Calculated properties

Compound & Space group & Method & Bulk modulus [GPa] & expt. \\
\hline
ZnBeSe2 & Pmc2_1 & PET-MAD-S 1.6+D3(BJ) (machine-learned potential) & 71 & - \\
dinickel silicide & P-62m & PBEsol & 221 & Ni2Si (orthorhombic Pbnm, Pnma): bulk modulus 147 GPa (x-ray diffraction) \\